First-principles data

## β-trisilicon tetranitride, C-for-N substitution (site 1 of 2), 6.25% C
DFT (PBEsol) results
total magnetization of the cell: 0.999 μ_B
maximum atom-resolved spin moment: 0.349 μ_B

## rutile-type zirconium oxide [P4$_{2}$/mnm, No. 136], neutral Zr monovacancy, 24-atom cell
DFT (PBE) results
total magnetization of the cell: 3.999 μ_B
maximum atom-resolved spin moment: 0.611 μ_B

## InGa$_{2}$N$_{3}$ [P3m1, No. 156], neutral N monovacancy (site 3 of 6), 36-atom cell
DFT (PBE) results
remark: doubtful
total magnetization of the cell: 0.124 μ_B
maximum atom-resolved spin moment: 0.013 μ_B

## InAlAs2 [Ima2], neutral Al vacancy (site 2 of 2), 32-atom cell
r²SCAN+rVV10 results
remark: doubtful: the moment doesn't fit the electron count, so bands are partly filled on this k-mesh
total magnetization of the cell: 0.657 μ_B
maximum atom-resolved spin moment: 0.060 μ_B

## ordered CdS$_{0.875}$Se$_{0.125}$ [Cmmm, No. 65], As-for-S substitution (site 2 of 3), 1 in 14
r2SCAN meta-GGA results
remark: doubtful: the moment doesn't fit the electron count, so bands are partly filled on this k-mesh
total magnetization of the cell: 0.555 μ_B
maximum atom-resolved spin moment: 0.139 μ_B

## Li2TaSbO6 [R3], Mo substituting for Ta, 1 in 4
r2SCAN meta-GGA results
total magnetization of the cell: 0.998 μ_B
maximum atom-resolved spin moment: 0.796 μ_B

## rock-salt magnesium monosulfide, As-for-S substitution, 1 in 27
r2SCAN meta-GGA results
total magnetization of the cell: 1 μ_B
maximum atom-resolved spin moment: 0.323 μ_B

## LiNaClBr [R3m, No. 160], Se-for-Br substitution, under -1.5% of biaxial strain in the (0001) plane, 1 in 7
DFT (PBEsol) results
total magnetization of the cell: 1 μ_B
maximum atom-resolved spin moment: 0.799 μ_B

## manganese(II) aluminate spinel, neutral antisite Al on the Mn sublattice, 28-atom cell
r2SCAN meta-GGA results
remark: doubtful: the moment doesn't fit the electron count, so bands are partly filled on this k-mesh
total magnetization of the cell: 4.989 μ_B
maximum atom-resolved spin moment: 4.394 μ_B

## α-LiH2N [I-4], neutral N vacancy, 32-atom cell
DFT (PBEsol) results
total magnetization of the cell: 1 μ_B
maximum atom-resolved spin moment: 0.030 μ_B

## tantalum(V) oxide [Pmmn, No. 59], N-for-O substitution (site 3 of 3), 5% N
DFT (PBEsol) results
remark: doubtful
total magnetization of the cell: 1.001 μ_B
maximum atom-resolved spin moment: 0.456 μ_B

## La2O2Se [P-3m1], Ti substituting for La, 1 in 12
r2SCAN meta-GGA results
remark: doubtful
total magnetization of the cell: 0.695 μ_B
maximum atom-resolved spin moment: 0.366 μ_B

## TiSiN2O [Cc], Cl substituting for O, 16.7% Cl
r2SCAN meta-GGA results
total magnetization of the cell: 1 μ_B
maximum atom-resolved spin moment: 0.376 μ_B

## dipotassium telluride [Fm$\bar{3}$m, No. 225], neutral K monovacancy, 24-atom cell
DFT (PBE) results
total magnetization of the cell: 1 μ_B
maximum atom-resolved spin moment: 0.102 μ_B

## HfSnS$_{4}$ [P$\bar{3}$m1, No. 164], Nb-for-Hf substitution, 1 in 4
DFT-LDA results
remark: doubtful: the moment doesn't fit the electron count, so bands are partly filled on this k-mesh
total magnetization of the cell: 0.661 μ_B
maximum atom-resolved spin moment: 0.320 μ_B

## rhombohedral bismuth iron oxide [R3c, No. 161], Sn-for-Bi substitution, 1 in 6
DFT (PBEsol) results
remark: doubtful
total magnetization of the cell: 0.007 μ_B
maximum atom-resolved spin moment: 3.634 μ_B

## Ba2HF3 [R3m], Se substituting for F (site 3 of 3), 1 in 12
PBEsol+D3(BJ) results
total magnetization of the cell: 1 μ_B
maximum atom-resolved spin moment: 0.191 μ_B

## NbV$_{2}$MoO$_{6}$ [R3, No. 146], Ti-for-Nb substitution, 1 in 4
DFT (PBEsol) results
remark: doubtful
total magnetization of the cell: 11 μ_B
maximum atom-resolved spin moment: 1.588 μ_B

## MoVS2Te2 [P3m1], neutral V vacancy, 24-atom cell
HSE06 hybrid DFT results
total magnetization of the cell: 1.203 μ_B
maximum atom-resolved spin moment: 0.837 μ_B

## Sc$_{5}$InN$_{6}$ [P$\bar{3}$m1, No. 164], neutral Sc monovacancy (site 3 of 3), 48-atom cell
r2SCAN meta-GGA results
remark: doubtful: the moment doesn't fit the electron count, so bands are partly filled on this k-mesh
total magnetization of the cell: 1.805 μ_B
maximum atom-resolved spin moment: 0.186 μ_B

## RbNaH2O2 [Pm], P substituting for O (5-fold site), under +1% of biaxial strain in the (001) plane (on the ordered crystal's own axes), 1 in 12
r2SCAN meta-GGA results
total magnetization of the cell: 1 μ_B
maximum atom-resolved spin moment: 0.084 μ_B

## WMo$_{3}$S$_{6}$Se$_{2}$ [P$\bar{6}$m2, No. 187], neutral Mo monovacancy (site 2 of 2), 36-atom cell
PBE+D3(BJ) results
remark: doubtful: the moment doesn't fit the electron count, so bands are partly filled on this k-mesh
total magnetization of the cell: 0.913 μ_B
maximum atom-resolved spin moment: 0.103 μ_B

## cubic scandium(III) oxide [Ia$\bar{3}$, No. 206], neutral native Sc interstitial, 40-atom cell
DFT (PBEsol) results
remark: doubtful
total magnetization of the cell: 0.999 μ_B

## rock-salt scandium(III) nitride [Fm$\bar{3}$m, No. 225], neutral interstitial C, 54-atom cell
DFT (PBEsol) results
total magnetization of the cell: 0.003 μ_B
maximum atom-resolved spin moment: 0.000 μ_B

## ordered AlP$_{0.5}$Sb$_{0.5}$ [P$\bar{4}$m2, No. 115], Sn-for-Sb substitution, 1 in 8
HSE06 hybrid DFT results
remark: doubtful
total magnetization of the cell: 0.000 μ_B
maximum atom-resolved spin moment: 0.000 μ_B

## ordered In$_{0.25}$Ga$_{0.75}$N [P3m1, No. 156], neutral Ga monovacancy (site 2 of 3), 32-atom cell
DFT (PBEsol) results
remark: doubtful: the moment doesn't fit the electron count, so bands are partly filled on this k-mesh
total magnetization of the cell: 2.438 μ_B
maximum atom-resolved spin moment: 0.472 μ_B

## zinc-blende gallium monophosphide, neutral interstitial H, 32-atom cell
TASK results
total magnetization of the cell: 1 μ_B
maximum atom-resolved spin moment: 0.169 μ_B

## Li2MgMn3O8 [R-3m], neutral Li vacancy, 28-atom cell
r2SCAN meta-GGA results
total magnetization of the cell: 17 μ_B
maximum atom-resolved spin moment: 2.896 μ_B

## In$_{2}$GaP$_{3}$ [P3m1, No. 156], Cd-for-In substitution (site 2 of 2), 1 in 8
HSE03 results
remark: doubtful
total magnetization of the cell: 0.000 μ_B
maximum atom-resolved spin moment: 0.000 μ_B

## rutile-type zinc(II) fluoride, Cu-for-Zn substitution, 1 in 8
DFT (PBE) results
total magnetization of the cell: 1 μ_B
maximum atom-resolved spin moment: 0.727 μ_B

## InGa$_{2}$AlAs$_{4}$ [R3m, No. 160], Ru-for-Ga substitution (site 1 of 4), 1 in 12
r2SCAN meta-GGA results
total magnetization of the cell: 1 μ_B
maximum atom-resolved spin moment: 0.548 μ_B

## SbAlSe$_{3}$ [P3m1, No. 156], neutral Al monovacancy, 35-atom cell
PBE+D3(BJ) results
remark: doubtful: the moment doesn't fit the electron count, so bands are partly filled on this k-mesh
total magnetization of the cell: 0.753 μ_B
maximum atom-resolved spin moment: 0.035 μ_B